Calculated properties

- HfTi$_2$Nb$_4$Mo(71$\bar{2}$) surface in C2/m, no. 12: r2SCAN work function φ 4.44 eV
- CrB-type ScSi in Cmcm, (111) surface: r2SCAN work function φ 4.09 eV
- Li$_4$Ga$_2$Al(01$\bar{1}$2) surface in R$\bar{3}$m, no. 166: r2SCAN work function φ 3.12 eV
- L12 Cu$_3$Al(111) surface in Pm$\bar{3}$m, no. 221: r2SCAN work function φ 4.86 eV
- FePtSb$_6$(100) surface in Pn$\bar{3}$, no. 201, no spin: r2SCAN work function φ 4.58 eV
- Au2Cd3 in P-3m1, (10-10) surface: r2SCAN+rVV10 work function φ 4.10 eV
- YB$_4$(211) surface in P4/mbm, no. 127: r2SCAN work function φ 4.28 eV [expt.: YB4 (phase not stated): work function 3.2 eV (1530 to 1890 K, Richardson value, powder cathode on Ta after conditioning, thermionic emission)]
- BaLaAg$_2$O$_4$(201) surface in P4/mmm, no. 123: r2SCAN work function φ 3.49 eV
- ordered LiIn$_{0.5}$Al$_{0.5}$(11$\bar{2}$0) surface in R$\bar{3}$m, no. 166: r2SCAN work function φ 4.05 eV
- Y$_3$SiSe$_2$(001) surface in I4/mmm, no. 139: PBEsol work function φ 2.96 eV
- Zr$_4$BeB$_7$(10$\bar{1}$1) surface in P6/mmm, no. 191: r2SCAN work function φ 3.98 eV
- MgHfTaN$_3$(10$\bar{1}$0) surface in P6$_3$mc, no. 186: r2SCAN work function φ 3.12 eV
- HgIn$_6$Te$_4$(11$\bar{2}$) surface in P$\bar{1}$, no. 2: r2SCAN+rVV10 work function φ 4.10 eV
- Si$_{12}$C$_{13}$P(210) surface in I$\bar{4}$, no. 82: r2SCAN work function φ 4.90 eV
- ordered Hf$_{0.75}$Zr$_{0.25}$N(10$\bar{1}$2) surface in P6$_3$/mmc, no. 194: r2SCAN work function φ 2.72 eV
- Ca2Pd3Zn in R-3m, (20-25) surface: r2SCAN work function φ 3.14 eV